Simulation summary

According to r²SCAN+rVV10, trigonal strontium zirconium nitride (SrZr2N3) (P-3m1, no. 164) has a smallest eigenvalue of the plasma frequency tensor of 3.44 eV, an intermediate-to-maximum principal plasma frequency ratio of 1, a solar absorption efficiency of a flat surface of 53 %, a visible light transmission (VLT) at 10 nm film thickness of 86 %, a localized surface plasmon resonance quality factor −ε1/ε2 at 1064 nm of 2.51 and a reflectance R at λ = 1064 nm of 82 %. According to DFT-r2SCAN, orthorhombic tungsten oxide (W5O14) (Cmmm, no. 65) has a smallest eigenvalue of the plasma frequency tensor of 0.58 eV, an intermediate-to-maximum principal plasma frequency ratio of 0.82, a solar absorption efficiency of a flat surface of 58 %, a visible light transmission (VLT) at 200 nm film thickness of 59 %, a localized surface plasmon resonance quality factor −ε1/ε2 at 555 nm of 0.00 and a reflectance R at λ = 555 nm of 3 %. According to r²SCAN+rVV10, cubic Mg4Pt4GeSb3 (P-43m, no. 215) has a smallest eigenvalue of the plasma frequency tensor of 4.77 eV, an intermediate-to-maximum principal plasma frequency ratio of 1, a solar absorption efficiency of a flat surface of 33 %, a visible light transmission (VLT) at 10 nm film thickness of 75 %, a localized surface plasmon resonance quality factor −ε1/ε2 at 633 nm of 2.26 and a reflectance R at λ = 633 nm of 76 %. According to DFT-r2SCAN, Na4Li7MgSn4 (P-43m) has a smallest eigenvalue of the plasma frequency tensor of 4.14 eV, an intermediate-to-maximum principal plasma frequency ratio of 1, a solar absorption efficiency of a flat surface of 50 %, a visible light transmission (VLT) at 10 nm film thickness of 73 %, a localized surface plasmon resonance quality factor −ε1/ε2 at 633 nm of 0.00 and a reflectance R at λ = 633 nm of 13 %. At the DFT-r2SCAN level, triclinic Rb2GeH2 (P-1, no. 2) (wavelength: 555, thickness: 200) shows a smallest eigenvalue of the plasma frequency tensor of 0.97 eV, an intermediate-to-maximum principal plasma frequency ratio of 0.59, a width of the transparency window above the lowest plasmon of 1.84 eV, a reflectance R at λ = 555 nm of 7 %, a localized surface plasmon resonance quality factor −ε1/ε2 at 555 nm of 0.00 and a L* colour parameter of 32. At the DFT-PBEsol level, cubic Sr2Y6SbSe7 (Fm-3m, no. 225) (wavelength: 555, thickness: 200) shows a smallest eigenvalue of the plasma frequency tensor of 3.30 eV, an intermediate-to-maximum principal plasma frequency ratio of 1, a reflectance R at λ = 555 nm of 17 %, a localized surface plasmon resonance quality factor −ε1/ε2 at 555 nm of 0.00, a L* colour parameter of 48 and an a* (CIE 1976 L*a*b*) of -1. At the DFT-r2SCAN level, triclinic CuSeF (P-1, no. 2) (wavelength: 633, thickness: 10) shows a smallest eigenvalue of the plasma frequency tensor of 1.40 eV, an intermediate-to-maximum principal plasma frequency ratio of 0.90, a reflectance R at λ = 633 nm of 32 %, a localized surface plasmon resonance quality factor −ε1/ε2 at 633 nm of 0.18, a L* colour parameter of 56 and an a* (CIE 1976 L*a*b*) of 8. At the DFT-r2SCAN level, tetragonal lithium copper aluminum sulfide (LiCu2AlS4) (I-4, no. 82) shows a smallest eigenvalue of the plasma frequency tensor of 2.38 eV, an intermediate-to-maximum principal plasma frequency ratio of 0.90, a solar absorption efficiency of a flat surface of 65 %, a visible light transmission (VLT) at 10 nm film thickness of 89 %, a localized surface plasmon resonance quality factor −ε1/ε2 at 633 nm of 0.00 and a reflectance R at λ = 633 nm of 11 %.